According to r²SCAN, YNi4P2 (P4_2/mnm) has a permittivity at 633 nm (ε1) of -3.2 and a permittivity at 633 nm (ε2) of 14.